## In2O3 with an amorphous structure, O atom (bonded to 3 In; 2.56 Å from the defect) at an O vacancy holding one H (charge +1; as H on metal; the missing O was bonded to 4 In; nearest metals In at 2.0 Å, In at 2.1 Å, In at 2.4 Å, In at 2.4 Å and In at 3.7 Å)
HSE06 on r²SCAN geometries results
remark: such values missed their lab check; a learned potential made the glass
C_Q(¹⁷O): 4.70 MHz

## perovskite SrTiO3 with 1 Ga for Ti and 1 F for O in 4 formula units, lowest arrangement found, stress-free, space group Pm, pseudocubic axes a ≤ b ≤ c
LDA results
remark: the same calculation in r2SCAN+rVV10 missed its lab check; the cell is polar, so this may be a frozen ferroelectric's response; omits the quantum motion that keeps real SrTiO3 non-polar
soft-mode frequency ω_s in the a direction: 136 cm⁻¹
polar soft-mode frequency ω_SM along b: 138 cm⁻¹
polar soft-mode frequency ω_SM along c: 102 cm⁻¹
soft-mode fraction of the ionic dielectric constant along a: 0.46
soft-mode share of the b-axis lattice permittivity: 0.10
Δε_soft/ε_ion along c: 0.23

## the reaction SiCl2I2* → SiClI2* + Cl* on Si-terminated NbSi2(10-12)
harmonic transition-state theory on RPBE//rev-vdW-DF2 results
remark: only an estimate, as no saddle converged
300 °C reverse rate constant per site at unit coverages, log10(k/s⁻¹): 0.6
reactive sticking coefficient at 300 °C (log10): -10.6

## the reaction CH3NH2* → CH2NH2* + H* on Si-terminated hexagonal MoSi2(10-11)
harmonic transition-state theory on RPBE//rev-vdW-DF2 results
log₁₀ of the forward rate constant k_f (s⁻¹) at 200 °C: -4.2
log₁₀ of the forward rate constant k_f (s⁻¹) at 300 °C: -1.4
log₁₀ of the forward rate constant k_f (s⁻¹) at 400 °C: 0.7
reactive sticking coefficient at 300 °C (log10): -13.6

## SiO2(101) (α-cristobalite, single SiOH: 4.9 nm⁻²), C atom (in C16H41HfN4; bonded to 3 H and C; 2.5 Å above the adsorbate-free surface's top heavy atom) of reacted Hf(NEt2)4 (turned into C16H41HfN4 (with H from the slab, on O)), coverage 0.61 per nm²
r²SCAN ΔSCF on r²SCAN+rVV10 geometries results
remark: not checked against measurements; other products may be lower
core-level C 1s binding-energy shift (relative to C bonded to 3 H and C in gaseous Hf(NEt2)4): 0.63 eV
initial-state part of the C 1s shift (relative to C bonded to 3 H and C in gaseous Hf(NEt2)4): 1.10 eV
final-state (screening) part of the C 1s shift (relative to C bonded to 3 H and C in gaseous Hf(NEt2)4): -0.47 eV

## amorphous In-Zn-O with In:Zn = 1:5, O atom (bonded to 2 In and 2 Zn; 3.66 Å from the defect) at interstitial H (charge -1; as a hydroxyl; nearest metals Zn at 2.4 Å, Zn at 2.5 Å, In at 2.6 Å, Zn at 2.7 Å and In at 2.9 Å)
r2SCAN results
remark: not checked against measurements; a learned potential made the glass; it may ionize in a larger cell; metals trap two of the electrons, and in HSE06 such forms are almost never as stable as charge +1; without the cell's charged background, about 0.2 eV higher per unit of positive charge; with the core hole its sign may differ
initial-state O 1s core-level binding energy shift relative to the O average in the defect-free film: 0.31 eV
O 1s binding energy shift in the initial-state approximation, relative to the same atom without the defect: -0.01 eV

## S-substituted monoclinic ZrO2(-111) (0.8 O/nm² replaced, initially bare surface), 1.33 nm² cell
r²SCAN+rVV10 results
mean net atomic charge (Bader) of added S with 3 Zr neighbors: -1.22 e
mean length of the S-Zr bonds formed by added S with Zr coordination number 3: 2.638 Å

## 4H-SiC [P63mc], Fe on C's site, 4H polytype, quasi-cubic (k) C site, neutral, Fe relaxed off the site, like an interstitial beside a vacancy
HSE06 (partly with r²SCAN force constants) + T-matrix results
remark: not checked against measurements; from a small supercell, whose images affect the defect strongly
phonon-scattering resonance frequency f_res: 4.4 THz